{"compound": "(101) surface of α-cristobalite SiO2 with 4.9 Q³ silanols/nm²", "system": "band of the bend of CH bonded to two C and Mg (the 3rd highest in wavenumber of 4 such; 2 modes per cell) at the reacting site after the step O-SiMe3* + MgCp2 → O-Mg(C5H5)* + Si(C5H5)Me3 (earlier: SiMe3(NMe2) binds at O-H and loses NMe2 as HNMe2), lateral cell size 1.6 nm²", "method": "PBEsol", "remark": "not checked against measurements; the product may have lower forms", "IR intensity per cell from the dynamic dipole normal to the surface [km/mol]": 9.3}